DFT results

When PdP2S6 [#53] is calculated with r2SCAN, the mass per unit volume is 2.919 g/cc, the ⟨dNN⟩ is 2.069 Å, the a-axis lattice constant is 14.89 Å, the lattice constant b is 5.180 Å, the c lattice constant is 5.322 Å and the mean shortest distance from S to any other atom is 2.045 Å.